## MoF6* dissociation into MoF5* and F* on Si-terminated Mo3Si(110) with 5.2 preadsorbed I atoms per nm², simulation cell of 1.35 nm² in the surface plane
harmonic transition-state theory on rev-vdW-DF2 results
remark: this method missed its lab check on clean surfaces' barriers; may be too fast, as any rise to the separated fragments isn't counted
log10 of the forward rate coefficient in s⁻¹ at 200 °C: 8.0
log10 of the forward rate coefficient in s⁻¹ at 300 °C: 8.8
log10 of the forward rate coefficient in s⁻¹ at 400 °C: 9.3

## surface reaction SiH3CH3* → SiH2CH3* + H* on CoSi (100), Co/Si-terminated, carrying 1.9 Cp per nm² beforehand, simulation cell of 1.56 nm² in the surface plane
harmonic transition-state theory on optB88-vdW//rev-vdW-DF2 results
remark: the same calculation in rev-vdW-DF2 missed its lab check on clean surfaces' barriers; it may split as it lands
log10 of the forward rate coefficient in s⁻¹ at 200 °C: 11.3
log10 of the forward rate coefficient in s⁻¹ at 300 °C: 11.6
log10 of the forward rate coefficient in s⁻¹ at 400 °C: 11.8

## AlFI2* → AlFI* + I* on the Al-terminated Ni2Al3(10-11) surface
harmonic transition-state theory on rev-vdW-DF2 results
remark: this method missed its lab check on barriers
log10 of the forward rate coefficient in s⁻¹ at 200 °C: 8.6
log10 of the forward rate coefficient in s⁻¹ at 300 °C: 9.2
log10 of the forward rate coefficient in s⁻¹ at 400 °C: 9.7
log10 of the reverse rate constant in s⁻¹ at 300 °C, per site at unit coverages: 8.3
log10 of the reaction probability per gas-surface collision at 300 °C: 0.0

## the reaction Mo(cyclo[CCHCHCHCH])(Cp)* → Mo(Cp)* + cyclo[CCHCHCHCH]* on Mo(111)
harmonic transition-state theory on rev-vdW-DF2 results
remark: this method missed its lab check on barriers; an adsorbate's ring lies on the surface, and has nearly left its metal; the barrier may be far too high, as the path may not begin at the reactant's lowest pose
log10 of the forward rate coefficient in s⁻¹ at 200 °C: 4.0
log10 of the forward rate coefficient in s⁻¹ at 300 °C: 5.5
log10 of the forward rate coefficient in s⁻¹ at 400 °C: 6.5

## the reaction CCHCHCHCHC* + O* → CCHCHCHCC* + OH* on Ir(100)
harmonic transition-state theory on r2SCAN+rVV10//rev-vdW-DF2 results
remark: the same calculation in rev-vdW-DF2 missed its lab check on barriers
200 °C forward rate constant per site at unit coverages, log10(k/s⁻¹): -0.8
300 °C forward rate constant per site at unit coverages, log10(k/s⁻¹): 1.8
400 °C forward rate constant per site at unit coverages, log10(k/s⁻¹): 3.6
log10 of the reverse rate constant in s⁻¹ at 300 °C, per site at unit coverages: -2.5

## BH2OC(CH3)(CHC(CH3)(O))(ads) → BHOC(CH3)(CHC(CH3)(O))(ads) + H(ads) on Rh(100)
harmonic transition-state theory on RPBE//rev-vdW-DF2 results
remark: a lower, chelated state may have been missed
log10 of the forward rate coefficient in s⁻¹ at 200 °C: 10.3
log10 of the forward rate coefficient in s⁻¹ at 300 °C: 10.8
log10 of the forward rate coefficient in s⁻¹ at 400 °C: 11.1

## SiCl2(ads) → SiCl(ads) + Cl(ads) on CoSi2(110) with mixed Co/Si termination
harmonic transition-state theory on optB88-vdW//rev-vdW-DF2 results
remark: the same calculation in rev-vdW-DF2 missed its lab check on barriers
log10 of the forward rate coefficient in s⁻¹ at 200 °C: 7.9
log10 of the forward rate coefficient in s⁻¹ at 300 °C: 8.7
log10 of the forward rate coefficient in s⁻¹ at 400 °C: 9.3
log10 of the reverse rate constant in s⁻¹ at 300 °C, per site at unit coverages: 6.1
log10 of the reaction probability per gas-surface collision at 300 °C: 0.0

## the reaction SiH3Cl* → SiH3* + Cl* on Ni/Si-terminated NiSi(111) precovered with 1.9 (Cp) per nm², 1.54 nm² cell
harmonic transition-state theory on RPBE//rev-vdW-DF2 results
remark: an adsorbed state may be short-lived; the reactant is unbound in this method, so this means little
log10 of the forward rate coefficient in s⁻¹ at 200 °C: 9.4
log10 of the forward rate coefficient in s⁻¹ at 300 °C: 9.8
log10 of the forward rate coefficient in s⁻¹ at 400 °C: 10.2

## RuH2(PF3)4* + H* → RuH(PF3)4* + H2* on RuAl(100) (Al termination, precovered with 13.6 H per nm²), simulation cell of 1.61 nm² in the surface plane
harmonic transition-state theory on optB88-vdW//rev-vdW-DF2 results
remark: the same calculation in rev-vdW-DF2 missed its lab check on clean surfaces' barriers; an adsorbed state may be short-lived; it may split as it lands; may be too fast, as any rise to the separated fragments isn't counted
200 °C forward rate constant per site at unit coverages, log10(k/s⁻¹): 10.3
300 °C forward rate constant per site at unit coverages, log10(k/s⁻¹): 10.7
400 °C forward rate constant per site at unit coverages, log10(k/s⁻¹): 11.0

## reaction Al(N(CH3)2)(acac)* → Al(N(CH3)2)* + acac* on Al/Cu-terminated η2-CuAl(001) (axes b < c < a), acac: acetylacetonate
harmonic transition-state theory on optB88-vdW//rev-vdW-DF2 results
remark: the same calculation in rev-vdW-DF2 missed its lab check on barriers
log10 of the forward rate coefficient in s⁻¹ at 200 °C: -2.4
log10 of the forward rate coefficient in s⁻¹ at 300 °C: 0.7
log10 of the forward rate coefficient in s⁻¹ at 400 °C: 2.8
log10 of the reverse rate constant in s⁻¹ at 300 °C, per site at unit coverages: 5.1

## elementary step Hf(HBr)NBr3* → HfNBr3* + HBr* on HfN(100) with mixed Hf/N termination
harmonic transition-state theory on rev-vdW-DF2 results
remark: this method missed its lab check on barriers; freeing the products takes more than this barrier; only an estimate, as no saddle converged; a reactant or product has no intact minimum
log10 of the forward rate coefficient in s⁻¹ at 200 °C: 9.5
log10 of the forward rate coefficient in s⁻¹ at 300 °C: 10.0
log10 of the forward rate coefficient in s⁻¹ at 400 °C: 10.2

## dissociation Si3H8* → SiH3SiH2* + SiH3* on the Si-terminated RhSi(011) surface (MnP structure, axis setting b < a < c) precovered with 12.6 Si atoms per nm², simulation cell of 1.58 nm² in the surface plane
harmonic transition-state theory on optB88-vdW//rev-vdW-DF2 results
remark: the same calculation in rev-vdW-DF2 missed its lab check on clean surfaces' barriers; the search may have missed a lower arrangement of the layer
log10 of the forward rate coefficient in s⁻¹ at 200 °C: 3.6
log10 of the forward rate coefficient in s⁻¹ at 300 °C: 5.1
log10 of the forward rate coefficient in s⁻¹ at 400 °C: 6.1
log10 of the reverse rate constant in s⁻¹ at 300 °C, per site at unit coverages: -3.4
log10 of the reaction probability per gas-surface collision at 300 °C: -5.6

## dissociation of adsorbed HCOOH into CHOH* and O* on Ru(10-15) bearing 1.2 2,3-dimethyl-1,3-butadiene per nm², 1.69 nm² cell, dmbd: 2,3-dimethylbutadiene
harmonic transition-state theory on RPBE//rev-vdW-DF2 results
remark: an adsorbed state may be short-lived
log10 of the forward rate coefficient in s⁻¹ at 200 °C: 5.6
log10 of the forward rate coefficient in s⁻¹ at 300 °C: 6.9
log10 of the forward rate coefficient in s⁻¹ at 400 °C: 7.8

## reaction Ni(EtCp)2* → Ni(cyclo[C(CHCH3)CHCHCHCH])(EtCp)* + H* on Al/Ni-terminated NiAl(110) precovered with 11.0 H per nm², simulation cell of 1.64 nm² in the surface plane
harmonic transition-state theory on optB88-vdW//rev-vdW-DF2 results
remark: the same calculation in rev-vdW-DF2 missed its lab check on clean surfaces' barriers; may be too fast, as any rise to the separated fragments isn't counted
log10 of the forward rate coefficient in s⁻¹ at 200 °C: 2.0
log10 of the forward rate coefficient in s⁻¹ at 300 °C: 3.8
log10 of the forward rate coefficient in s⁻¹ at 400 °C: 5.1
log10 of the probability of reaction per impinging gas molecule at 300 °C, provided the layer does not block it: -6.1

## the reaction Pt(CH2)(CH3)2(Cp)* → Pt(CH3)2(Cp)* + CH2* on Pt(111)
harmonic transition-state theory on RPBE//rev-vdW-DF2 results
remark: an adsorbate's ring lies on the surface, and has nearly left its metal
log10 of the forward rate coefficient in s⁻¹ at 200 °C: 9.8
log10 of the forward rate coefficient in s⁻¹ at 300 °C: 10.4
log10 of the forward rate coefficient in s⁻¹ at 400 °C: 10.8
log10 of the reverse rate constant in s⁻¹ at 300 °C, per site at unit coverages: 5.2

## Cl transfer from adsorbed SiCl3I to the Si/Ti-terminated C54-TiSi2(131) surface (unit cell with a < b < c) to give SiCl2I* and Cl*
harmonic transition-state theory on RPBE//rev-vdW-DF2 results
remark: an adsorbate has partly split; it probably has a faster way to split; further bonds break past the saddle
log10 of the forward rate coefficient in s⁻¹ at 200 °C: 11.0
log10 of the forward rate coefficient in s⁻¹ at 300 °C: 11.3
log10 of the forward rate coefficient in s⁻¹ at 400 °C: 11.4

## the reaction Si2H6* → SiH3SiH2* + H* on Si-terminated TaSi2(10-12) precovered with 7.9 CH3 per nm², 1.53 nm² cell
harmonic transition-state theory on RPBE//rev-vdW-DF2 results
remark: the surface itself rearranges; an adsorbed state may be short-lived; it may split as it lands; the layer has a lower arrangement that the search missed; the layer rearranges into a higher form than its reference, and a lower one may exist; the barrier may be too low, as DFT didn't follow the whole path; the reactant is unbound in this method, so this means little
log10 of the forward rate coefficient in s⁻¹ at 200 °C: -0.8
log10 of the forward rate coefficient in s⁻¹ at 300 °C: 1.1
log10 of the forward rate coefficient in s⁻¹ at 400 °C: 2.5

## CH2OH(ads) → CHOH(ads) + H(ads) on clean Si-terminated ZrSi2(021), axes c < a < b
harmonic transition-state theory on RPBE//rev-vdW-DF2 results
log10 of the forward rate coefficient in s⁻¹ at 200 °C: -0.1
log10 of the forward rate coefficient in s⁻¹ at 300 °C: 2.1
log10 of the forward rate coefficient in s⁻¹ at 400 °C: 3.7
log10 of the reverse rate constant in s⁻¹ at 300 °C, per site at unit coverages: 5.8

## reaction SiCl4* → SiCl3* + Cl* on Si-terminated PtSi(011) (axes b < a < c) precovered with 3.8 PF3 per nm², simulation cell of 1.58 nm² in the surface plane
harmonic transition-state theory on optB88-vdW//rev-vdW-DF2 results
remark: the same calculation in rev-vdW-DF2 missed its lab check on clean surfaces' barriers; the layer has a lower arrangement that the search missed; the barrier may be too high, as the path starts above the reactants' lowest state; the surface itself rearranges; the layer rearranges into a higher form than its reference, and a lower one may exist; may be too fast, as any rise to the separated fragments isn't counted
log10 of the forward rate coefficient in s⁻¹ at 200 °C: 1.1
log10 of the forward rate coefficient in s⁻¹ at 300 °C: 3.0
log10 of the forward rate coefficient in s⁻¹ at 400 °C: 4.4
log10 of the probability of reaction per impinging gas molecule at 300 °C, provided the layer does not block it: -8.4

## reaction AlCl* + H* → Al* + HCl* on Al/Cu-terminated θ-CuAl2(101)
harmonic transition-state theory on optB88-vdW//rev-vdW-DF2 results
remark: the same calculation in rev-vdW-DF2 missed its lab check on barriers
200 °C forward rate constant per site at unit coverages, log10(k/s⁻¹): -4.9
300 °C forward rate constant per site at unit coverages, log10(k/s⁻¹): -1.7
400 °C forward rate constant per site at unit coverages, log10(k/s⁻¹): 0.5
log10 of the reverse rate constant in s⁻¹ at 300 °C, per site at unit coverages: 11.2

## the reaction Co(Me-amd)2* + H* → Co(Me-amd)* + HMe-amd* on Co(0001), HMe-amd: N,N'-dimethylacetamidine, Me-amd: N,N'-dimethylacetamidinate
harmonic transition-state theory on optB88-vdW//rev-vdW-DF2 results
remark: the same calculation in rev-vdW-DF2 missed its lab check on barriers
200 °C forward rate constant per site at unit coverages, log10(k/s⁻¹): -4.9
300 °C forward rate constant per site at unit coverages, log10(k/s⁻¹): -1.4
400 °C forward rate constant per site at unit coverages, log10(k/s⁻¹): 1.1
log10 of the reverse rate constant in s⁻¹ at 300 °C, per site at unit coverages: 3.0

## elementary step SiHCl3* + * → SiCl3* + H* on Cu(111)
harmonic transition-state theory on rev-vdW-DF2 results
remark: this method missed its lab check on barriers
log10 of the forward rate coefficient in s⁻¹ at 200 °C: 10.0
log10 of the forward rate coefficient in s⁻¹ at 300 °C: 10.4
log10 of the forward rate coefficient in s⁻¹ at 400 °C: 10.7
log10 of the reverse rate constant in s⁻¹ at 300 °C, per site at unit coverages: 5.5
log10 of the reaction probability per gas-surface collision at 300 °C: -2.6

## reaction SiH2SiH2* → 2 SiH2* on Ni-terminated δ-Ni2Si(100) (axes b < a < c) precovered with 2.9 PF3 per nm², simulation cell of 1.05 nm² in the surface plane
harmonic transition-state theory on optB88-vdW//rev-vdW-DF2 results
remark: the same calculation in rev-vdW-DF2 missed its lab check on clean surfaces' barriers; the layer rearranges into a higher form than its reference, and a lower one may exist; an earlier saddle may be higher
log10 of the forward rate coefficient in s⁻¹ at 200 °C: 2.9
log10 of the forward rate coefficient in s⁻¹ at 300 °C: 4.7
log10 of the forward rate coefficient in s⁻¹ at 400 °C: 6.0
log10 of the reverse rate constant in s⁻¹ at 300 °C, per site at unit coverages: 7.0

## SiH3Cl(ads) → SiH2Cl(ads) + H(ads) on MoSi2(112) (tetragonal, Si termination, Mo precoverage 19.4 nm⁻²), simulation cell of 1.24 nm² in the surface plane
harmonic transition-state theory on optB88-vdW//rev-vdW-DF2 results
remark: the same calculation in rev-vdW-DF2 missed its lab check on clean surfaces' barriers; an adsorbed state may be short-lived; it may split as it lands; the path may rise further; only an estimate, as no saddle converged
log10 of the forward rate coefficient in s⁻¹ at 200 °C: 10.4
log10 of the forward rate coefficient in s⁻¹ at 300 °C: 10.7
log10 of the forward rate coefficient in s⁻¹ at 400 °C: 11.0

## SiH2F2* dissociation to SiH2F* + F* over Si-terminated HfSi(210) (lattice constants b < c < a)
harmonic transition-state theory on RPBE//rev-vdW-DF2 results
remark: no saddle, as the path falls straight to the products
log10 of the forward rate coefficient in s⁻¹ at 200 °C: 9.0
log10 of the forward rate coefficient in s⁻¹ at 300 °C: 9.7
log10 of the forward rate coefficient in s⁻¹ at 400 °C: 10.2
log10 of the reverse rate constant in s⁻¹ at 300 °C, per site at unit coverages: 8.2
log10 of the reaction probability per gas-surface collision at 300 °C: -1.6